Simulation summary

r²SCAN run on glassy Ga2O3, Ga atom (bonded to 4 O; to 5 O without the defect; 3.81 Å from the defect) at an O vacancy (charge 0; the missing O was bonded to 3 Ga; nearest metals Ga at 1.6 Å, Ga at 1.6 Å, Ga at 3.0 Å, Ga at 3.1 Å and Ga at 3.8 Å) (remark: such values missed their lab check; a learned potential made the glass) finished: nuclear quadrupole coupling constant C_Q of ⁷¹Ga = -25.7 MHz, EFG asymmetry parameter η = 0.27